According to r2SCAN on HSE06 geometries, C on As's site next to a vacancy of As in zinc-blende GaAs in F-43m (charge +1, spin 1/2, about Cs symmetry, nucleus: As with 4 Ga at 2.45 to 2.48 Å, 2.45 Å from the atom with the most spin, mean of 2 alike) (remark: this charge is never the stable one; the isotropic part lacks core polarization; in a test radical the isotropic part was over 25% off the all-electron value) has an A_iso(⁷⁵As) of 29.9 MHz and an axial hyperfine interaction parameter b for ⁷⁵As (where A∥ = a + 2b) of 9.83 MHz.